[hybrid DFT (HSE06)] ScTaO4 (Pnc2): ε_inf = 4.38, refractive index = 2.09, double refraction = 0.067, below-bandgap Fresnel reflectance = 0.125, optical polarizability = 8.84 Å³ per formula unit
[hybrid DFT (HSE06)] monoclinic SmCOB (Cm, No. 8): ε_inf = 2.90, refractive index = 1.70, double refraction = 0.034, below-bandgap Fresnel reflectance = 0.068, optical polarizability = 21.0 Å³ per formula unit